We ran rev-vdW-DF2 on Al(CH3CH(CH2)CH3)(acac) adsorbed on Al-terminated RuAl(100) (acac: acetylacetonate) and found that its shortest bond between an Al atom of the adsorbate and an Al atom of the surface is 2.62 angstrom, its shortest Al-Ru distance (adsorbate Al, surface Ru) is 2.70 angstrom, its shortest C-Al distance (adsorbate C, surface Al) is 2.20 angstrom, its shortest O-Al distance (adsorbate O, surface Al) is 1.86 angstrom, its Al-C bond length of the adsorbed species is 1.98 angstrom and its d_max(C-C) within the adsorbate is 1.54 angstrom. When AlH(CH3)2 adsorbed on θ-CuAl2(001) with Al termination is calculated with rev-vdW-DF2, the shortest bond between an Al atom of the adsorbate and an Al atom of the surface is 2.81 angstrom, the shortest H-Al distance (adsorbate H, surface Al) is 1.74 angstrom, the Al-C bond length of the adsorbed species is 1.98 angstrom and the Al-H bond length of the adsorbed species is 1.74 angstrom.